Calculated properties

compound, space group, system, method, remark, substitution energy [eV]
AgInSe₂, R3̄m, "substitutional As on the Ag site, 1 of 13 replaced", r2SCAN, -, 0.59
Ag₂In₂S₃Te, C2, "substitutional As on the S site (site 2 of 2), 1 of 12 replaced", PBEsol, -, 1.45
Li₂NiIn, F4̄3m, "substitutional Au on the Li site (next to 4 Li and 4 Ni), 1 of 16 replaced", PBEsol, -, -0.62
ordered Hf₁.₅Zr₀.₅N, P3̄m1, "substitutional F on the N site (next to 6 Hf), 1 of 12 replaced", WC, doubtful: it includes the strain energy of another functional's geometry, 0.88